DFT results

We ran DFT-PBEsol on silver hafnium selenide (Ag2HfSe3) in C2/m (at 2 gigapascals) (remark: doubtful) and found that its electron effective mass is 1.78 m_e. When barium tin oxide (Ba3SnO5) in P-43m is calculated with DFT-r2SCAN, the electron effective mass is 0.45 m_e. When chalcopyrite CuBSe2 in I-42d (at 6 gigapascals) is calculated with AM05, the electron effective mass is 0.41 m_e. We ran TASK on barium aluminum indium oxide (BaAl2In2O7) in P63/m (at 4.5 gigapascals) and found that its electron effective mass is 0.45 m_e.